We ran r2SCAN+rVV10 + spin-orbit coupling on vanadium incorporated in place of zirconium in a single 1T-ZrS2 layer in vacuum (remark: such values missed their lab check) and found that its (2+/0) transition level above the valence band is -0.19 eV, its (2+/0) transition level below the conduction band is 1.68 eV and its vacuum-referenced (+2/0) charge transition level is -6.95 eV. We ran HSE06 hybrid DFT on a lone Au adatom on free-standing phosphorene-like (puckered) monolayer SnSe (remark: such values missed their lab check) and found that its (+/−) transition level above the valence band is 0.98 eV, its (+/−) transition level below the conduction band is 0.62 eV and its vacuum-referenced (+1/-1) charge transition level is -3.80 eV. When N on Si's site in zinc-blende SiGe (F-43m) (an ordered alloy, net spin 0 μB at charge +1 and 1 μB at charge 0) is calculated with DD-r2SCAN, the (+/0) donor level above the valence band is 0.45 eV and the (+/0) donor level below the conduction band is 0.65 eV. When a Sn_{Mg} center in MgO (most stable geometry for each charge state) is calculated with r2SCAN meta-GGA (remark: not checked against measurements), the (2+/0) transition level above the valence band is 3.71 eV, the pressure derivative of the (+2/0) level position above the valence-band maximum is 27 meV/GPa and the ∂(E_CBM − ε(+2/0))/∂P is 35 meV/GPa. We ran DD-RSH-CAM on a Re_{Si} center in alpha-quartz SiO2 (remark: spin-orbit coupling matters here, and is left out; less sure for a partly filled d or f shell; the host's gap may be too wide) and found that its (2+/+) double donor level above the valence band is 2.89 eV, its (2+/+) double donor level below the conduction band is 8.03 eV, its (+/0) donor level above the valence band is 5.76 eV, its (+/0) donor level below the conduction band is 5.16 eV, its (0/−) acceptor level above the valence band is 7.44 eV and its (0/−) acceptor level below the conduction band is 3.48 eV. We ran r2SCAN+rVV10 on substrate-free 1L 2H-WSe2 containing an intralayer Si interstitial (remark: the same atoms are lower as another defect; such values missed their lab check) and found that its (+/0) donor level above the valence band is -0.08 eV, its (+/0) donor level below the conduction band is 1.78 eV and its vacuum-referenced (+1/0) charge transition level is -5.42 eV. We ran PBEsol on r2SCAN geometries on Rh interstitial in hydrogenated amorphous silicon carbonitride (a-SiCN:H, 39 at.% H) (most stable site in each amorphous cell, cell-averaged) (remark: not checked against measurements; the glass is a bond-switching model; inside a band) and found that its (3+/+) transition level above the valence band is -0.60 eV. When Ru on Hf's site in free-standing monolayer 1T-HfS2 is calculated with dielectric-dependent range-separated hybrid r2SCAN (remark: such values missed their lab check), the (+/0) donor level above the valence band is 0.58 eV, the (+/0) donor level below the conduction band is 2.48 eV, the vacuum-referenced (+1/0) charge transition level is -6.92 eV, the (0/−) acceptor level above the valence band is 1.38 eV, the (0/−) acceptor level below the conduction band is 1.68 eV and the vacuum-referenced (0/-1) charge transition level is -6.12 eV. When As on O's site in monoclinic HfO2 (P21/c) (on the O site with 3 Hf neighbours at a mean 2.08 Å, net spin 0 μB at charge +1 and 1 μB at charge 0) is calculated with HISS (remark: it has rearranged away from the named sites; one charge is never the lowest (negative U); this method missed its lab check), the (+/0) donor level above the valence band is 4.22 eV and the (+/0) donor level below the conduction band is 2.36 eV. We ran r2SCAN with HSE06 band edges on Si on N's site in YAl3N4 (Cm) (an ordered alloy, on the 2a site with 4 Al neighbours at a mean 2.02 Å) (remark: a lower state may be missing; an unsure finite-size correction; the host's gap may be too narrow; this method missed its lab check) and found that its (5+/4+) transition level above the valence band is 1.35 eV and its (5+/4+) transition level below the conduction band is 2.36 eV. When a Pd_{Y} center in C-type Y2O3 (at the 8a Wyckoff position with 6 O nearest neighbours, average distance 2.28 Å) is calculated with DD-RSH-CAM (remark: less sure for a partly filled d or f shell; the host's gap may be too wide), the (−/2−) double acceptor level above the valence band is 4.81 eV, the (−/2−) double acceptor level below the conduction band is 2.27 eV, the (2−/3−) triple acceptor level above the valence band is 5.63 eV and the (2−/3−) triple acceptor level below the conduction band is 1.45 eV. We ran HSE06 + a hydrogenic model with r2SCAN's band mass on a Zn_{i} center in rutile SnO2 (#136) (remark: a lower state may be missing; the host's gap may be too narrow; this method missed its lab check) and found that its (2+/+) double donor level above the valence band is 2.76 eV, its (2+/+) double donor level below the conduction band is 0.10 eV, its (+/0) donor level above the valence band is 2.84 eV and its (+/0) donor level below the conduction band is 0.03 eV.